Computed values

Calculations on ordered TcAs$_{1.5}$P$_{2.5}$ (P1, No. 1) with GGA-PBEsol yield a lowest optical phonon at the zone centre (negative if imaginary) of 116.0 cm⁻¹.

With MACE-MPA-0 (machine-learned potential), we obtain for stannite Cu₂HgSnTe₄ (remark: without LO-TO splitting) a top optical phonon of 166 cm-1.

With HSE03, we obtain for V$_{9}$Ti$_{2}$Re (Cmmm, No. 65) a volume of 13.8 Å³/atom.

With r2SCAN-L, we obtain for Ni$_{3}$Si (Pm$\bar{3}$m, No. 221) (ε_[110] = +2%, uniaxial) a density of states within about 0.2 eV of the Fermi level of 0.583 states/eV per atom, a mean Fermi velocity of 1.502 10⁵ m/s, an energy relative to the unstrained cell of 3.475 meV/atom and a uniaxial stress, positive in tension of 5.204 GPa.